First-principles data

With HSE12, we obtain for Cu4NbRh (F-43m) (6 GPa) a lowest q = 0 optical phonon frequency ν_opt (minus sign if imaginary) of 92.07 cm-1. With PBEsol, we obtain for C4SiTa2Ti (P3m1) a DOS near EF (about ±0.2 eV) of 0.444 states/eV per atom, a shear modulus (VRH average) of 75.36 GPa, a Hill-averaged Young's modulus of 201.0 GPa, a C11 of 321.3 GPa, a C12 of 128.3 GPa and a C13 of 142.3 GPa. Calculations on AgCrNi2 (P4/mmm) (10 GPa) with r2SCAN yield a volume change of -4.605 %. With r2SCAN, we obtain for Cl2Cs (I4/mmm) (-1% [100] uniaxial strain) a c lattice constant of 20.75 Å, a ρ of 2.872 g/cm^3, a mean nearest-neighbour (NN) spacing of 2.792 Å, a smallest first-neighbour distance of chlorine of 2.173 Å, a d_max from Cl to its first coordination shell of 2.751 Å and an average lateral strain of 0.290 %. Calculations on HfSe2Te2Ti (P3m1) with PBEsol+DMFT yield a largest paramagnetic-state d-shell local moment at long times of 0.110 μB, a largest instantaneous d-shell moment m_inst of 1.498 μB and a QP mass enhancement of 1.115. With r2SCAN, we obtain for CsKTe (P4/nmm) an electron effective mass of 0.28 m_e. Calculations on FeSi (Pm-3m) with sX-LDA yield a DOS near EF (about ±0.4 eV) of 0.076 states/eV per atom. With PET-OMAD-S+D3(BJ) (machine-learned potential), we obtain for HNSr (I4mm) a K0 of 63 GPa. Calculations on Mg4O5Zn (I4/m) with MACE-MPA-0 (machine-learned potential) yield a shear modulus (VRH average) of 101.9 GPa, a Hill-averaged Young's modulus of 250.4 GPa, a Poisson's ratio (Hill) of 0.229, an aggregate compressional wave velocity VP of 8.366 km s⁻¹, an isotropic aggregate VS of 4.963 km s⁻¹ and a Debye temperature from elastic wave velocities of 766.3 K. With PET-OMat-S (machine-learned potential), we obtain for BAl3P3Sb (Amm2) a lowest q = 0 optical phonon frequency ν_opt (minus sign if imaginary) of 85.05 cm-1. Calculations on monoclinic As2Se3 (+2.25% biaxial strain parallel to (010)) with r2SCAN+D3(BJ) yield a lowest q = 0 optical phonon frequency ν_opt (minus sign if imaginary) of 19.37 cm-1. With B3PW91, we obtain for SrInGeH (P3m1) (on the lattice of SrInSnH) (remark: doubtful) a calculated bandgap of 0.82 eV. Calculations on BiLi3S4 (I-42m) with PBEsol (remark: doubtful: two programs disagree under PBEsol) yield a direction-averaged hole mass mh (harmonic mean) of 0.590 m_e. Calculations on CaF2-type Al2Pt with r2SCAN yield a lattice parameter along the a axis of 5.902 Å, a ρ of 8.046 g/cm^3, a mean nearest-neighbour (NN) spacing of 2.556 Å and a mean bond length at the Pt site for 8-fold coordination of 2.556 Å. Experiment gives Al2Pt (Fm-3m) a = 5.92 Å (cF12) and a density of 7.963 g/cm³ (X-ray). With M06-HF, we obtain for MgP4 (P21/c) (at 10 GPa) a calculated bandgap of 4.78 eV. With PBEsol, we obtain for AgCu4Pt4Ti (Pmmm) (20 GPa) an average volume per atom of 12.7 Å^3/atom. Calculations on In6As2Se3S (C2) with PBEsol yield a DOS near EF (about ±0.4 eV) of 0.276 states/eV per atom, a shear modulus (VRH average) of 31.61 GPa, a Hill-averaged Young's modulus of 81.70 GPa, a highest zone-center phonon frequency of the computed cell of 183.8 cm-1, a Poisson's ratio (Hill) of 0.292 and an aggregate compressional wave velocity VP of 4.035 km s⁻¹. Calculations on AsIn4Sb3 (Pmm2) (+1% biaxial strain parallel to (001)) with r2SCAN yield a d_max from Sb to its first coordination shell of 2.865 Å and a lattice strain perpendicular to the (001) planes of -1.165 %. With r2SCAN, we obtain for Ir7NiTa4 (C2/m) a DOS near EF (about ±0.4 eV) of 0.538 states/eV per atom, a highest zone-center phonon frequency of the computed cell of 208.2 cm-1 and a ΔE_mix vs. Cmmm TaIr2 and Cmmm TaNi2 of -12.07 meV atom⁻¹. With MACE-MPA-0 (machine-learned potential), we obtain for AlB2-type B2Zr (-1% biaxial strain parallel to (10-10)) a strain-induced change in total energy of 3.868 meV atom⁻¹ and an average in-plane stress (tensile positive) of -5.984 GPa. Calculations on As7Ga3In4 (R3m) with PBEsol yield an average volume per atom of 25.8 Å^3/atom. Calculations on CSi5 (P-6m2) with r2SCAN yield a DOS near EF (about ±0.4 eV) of 0.106 states/eV per atom. Calculations on AlGaIn2Se6 (P1) with r2SCAN yield an electron effective mass of 0.19 m_e. Calculations on CrMo3Ru2 (R-3m) (-2.4% biaxial strain parallel to (11-20)) with vdW-DF2 yield a DOS near EF (about ±0.2 eV) of 0.800 states/eV per atom, a strain-induced change in total energy of 20.81 meV atom⁻¹ and an average in-plane stress (tensile positive) of -8.889 GPa. Calculations on AgKS4Zn3 (Cm) with LDA yield a ΔEf of -0.81 eV atom⁻¹. Calculations on Ag2Br2Cl2Hg (C2) (+3.38% shear deformation between [001] and [010]) with DD-PBE0 yield a calculated bandgap of 3.30 eV. With r2SCAN, we obtain for As2CaCs2Mg (P-4m2) an average volume per atom of 34.0 Å^3/atom. Calculations on C (Fd-3m) (+2.25% shear strain between [001] and [110]) with PBEsol yield an ε(0) of 5.9. In the lab, C (diamond, Fd-3m) shows a static permittivity of 5.5 (undoped). Calculations on Cd2HgSe4Zn (Cm) with PET-MAD-S 1.6 (machine-learned potential) yield a shear modulus (VRH average) of 17.11 GPa, a Hill-averaged Young's modulus of 46.04 GPa, a highest zone-center phonon frequency of the computed cell of 196.8 cm-1, a ΔE_mix vs. Cm CdHgSe2 and Cm ZnCdSe2 of 6.148 meV atom⁻¹, a Poisson's ratio (Hill) of 0.345 and an aggregate compressional wave velocity VP of 3.445 km s⁻¹. Calculations on alpha-TeO2 (P41212) (-1.2% uniaxial strain along [100]) with MACE-MPA-0 (machine-learned potential) yield a strain-induced change in total energy of 0.182 meV atom⁻¹ and a uniaxial stress σ (positive in tension) of -0.298 GPa. Calculations on CNV2W2 (I-4m2) with PBEsol yield a DOS near EF (about ±0.2 eV) of 0.473 states/eV per atom, a shear modulus (VRH average) of 169.2 GPa, a Hill-averaged Young's modulus of 424.8 GPa, a C11 of 648.3 GPa, a C12 of 126.7 GPa and a C13 of 168.8 GPa. Calculations on O6TaTiV (P42nm) with r2SCAN (remark: doubtful) yield an electron effective mass of 1.97 m_e.